wz-Al0.75Sc0.25N with a cation-site B concentration of 4.17%, fully relaxed, single Al34Sc12B2N48 SQS, single domain | r2SCAN+rVV10 (remark: not checked against measurements) | elastic stiffness C11: 333 GPa | elastic stiffness C12: 152 GPa | elastic stiffness C13: 132 GPa | elastic stiffness C33: 249 GPa | elastic stiffness C44: 107 GPa
polar o-ZrO2 co-doped on the cation sublattice with Al (9.38%) and V (9.38%), fully relaxed, one Zr26Al3V3O64 special quasirandom structure (SQS), single-domain, x_1 along the long axis and x_3 along P, with P referenced to fluorite | r2SCAN+rVV10 (remark: not checked against measurements; the polar phase is strongly distorted) | elastic stiffness C11: 227 GPa | elastic stiffness C22: 334 GPa | elastic stiffness C33: 358 GPa | elastic stiffness C23: 137 GPa | elastic stiffness C13: 80 GPa | elastic stiffness C12: 95 GPa
wz-GaN with a cation-site Er concentration of 16.7%, fully relaxed, single Ga40Er8N48 SQS, single domain | LDA (remark: not checked against measurements) | elastic stiffness C11: 296 GPa | elastic stiffness C12: 138 GPa | elastic stiffness C13: 119 GPa | elastic stiffness C33: 290 GPa | elastic stiffness C44: 77 GPa
wz-Al0.67Sc0.33N with a cation-site La concentration of 16.7%, (0001)-oriented film at -1% biaxial strain, single Al24Sc16La8N48 special quasirandom structure, monodomain | r2SCAN+rVV10 (remark: not checked against measurements) | elastic stiffness C11: 208 GPa | elastic stiffness C12: 127 GPa | elastic stiffness C13: 116 GPa | elastic stiffness C33: 209 GPa | elastic stiffness C44: 65 GPa
wurtzite AlN with Y on 33.3% of the cation sites, (0001) film at -1% biaxial strain, one quasi-random Al32Y16N48 cell, single domain | r2SCAN (remark: not checked against measurements) | elastic stiffness C11: 260 GPa | elastic stiffness C12: 135 GPa | elastic stiffness C13: 124 GPa | elastic stiffness C33: 240 GPa | elastic stiffness C44: 69 GPa
wurtzite AlN with Ga on 16.7% of the cation sites and Lu on 16.7% of the cation sites, stress-free, one quasi-random Al32Ga8Lu8N48 cell, single domain | r2SCAN (remark: not checked against measurements) | elastic stiffness C11: 324 GPa | elastic stiffness C12: 138 GPa | elastic stiffness C13: 117 GPa | elastic stiffness C33: 295 GPa | elastic stiffness C44: 97 GPa
GaN (wurtzite), Li content 8.33% and Nb content 8.33% of cation sites, fully relaxed, single Ga40Li4Nb4N48 SQS, single domain | HSE06 (remark: not checked against measurements) | elastic stiffness C11: 308 GPa | elastic stiffness C12: 125 GPa | elastic stiffness C13: 90 GPa | elastic stiffness C33: 286 GPa | elastic stiffness C44: 84 GPa
wurtzite Al0.75Sc0.25N with B on 8.33% of the cation sites, (0001) film at 0% biaxial strain, one quasi-random Al32Sc12B4N48 cell, single domain | LDA (remark: not checked against measurements) | elastic stiffness C11: 297 GPa | elastic stiffness C12: 144 GPa | elastic stiffness C13: 126 GPa | elastic stiffness C33: 224 GPa | elastic stiffness C44: 98 GPa
wurtzite GaN with Sc on 41.7% of the cation sites, (0001) film at -3% biaxial strain, one quasi-random Ga28Sc20N48 cell, single domain | LDA (remark: not checked against measurements) | elastic stiffness C11: 296 GPa | elastic stiffness C12: 164 GPa | elastic stiffness C13: 144 GPa | elastic stiffness C33: 284 GPa | elastic stiffness C44: 55 GPa
phosphorus-substituted AlN in the wurtzite structure at an anion-site concentration of 2.08%, Al48PN47 periodic cell, no epitaxial constraint, relaxed lattice, free of domain walls | LDA (remark: not checked against measurements) | elastic stiffness C11: 385 GPa | elastic stiffness C12: 141 GPa | elastic stiffness C13: 110 GPa | elastic stiffness C33: 361 GPa | elastic stiffness C44: 112 GPa
Pca2₁ HfO2 with Ce on 12.5% of cation sites, the dopants filling neighbouring cation planes one after another along b, no applied stress, Hf28Ce4O64 model cell, single-domain crystal, axis convention: 1 the longest axis, 3 parallel to P on the fluorite-referenced branch | r2SCAN+rVV10 (remark: not checked against measurements) | elastic stiffness C11: 377 GPa | elastic stiffness C22: 400 GPa | elastic stiffness C33: 386 GPa | elastic stiffness C23: 138 GPa | elastic stiffness C13: 122 GPa | elastic stiffness C12: 151 GPa
Ca-doped polar orthorhombic Hf0.5Zr0.5O2 (Pca2₁) with Ca on 3.12% of cation sites and charge-compensating vacancies on 1.56% of O sites, single-domain (111) epitaxial film at -1% in-plane biaxial strain, single Zr16Hf15CaO63 SQS, 1 ∥ long axis, 3 ∥ polarization defined relative to the fluorite phase | r2SCAN (remark: not checked against measurements) | elastic stiffness C11: 384 GPa | elastic stiffness C22: 396 GPa | elastic stiffness C33: 392 GPa | elastic stiffness C23: 133 GPa | elastic stiffness C13: 122 GPa | elastic stiffness C12: 154 GPa